Formula & Space group & System & Functional & Result \\
\hline
La$_{4}$Co$_{2}$ZnCd$_{2}$ & #6 & +3% biaxial (001) strain at constant perpendicular cell length & r2SCAN meta-GGA & DOS within ~0.2 eV of E$_{F}$ 0.764 states/eV per atom; energy relative to the unstrained structure 14.06 meV atom⁻¹; average in-plane stress (tensile positive) 2.937 GPa \\
Co4NiCu & P3m1 & - & DFT (PBEsol) & DOS within ~0.2 eV of E$_{F}$ 1.002 states/eV per atom; spin polarization around the Fermi energy -67.97 %; highest spin magnetic moment among all atomic sites 1.623 μ_B \\
Rh$_{2}$Al$_{3}$ & #164 & - & DFT (PBEsol) & DOS within ~0.2 eV of E$_{F}$ 0.574 states/eV per atom; structural energy difference relative to the I4/mmm form 57.11 meV atom⁻¹ \\
Mo$_{6}$AlSi & #123 & - & LAK & DOS within ~0.2 eV of E$_{F}$ 0.690 states/eV per atom \\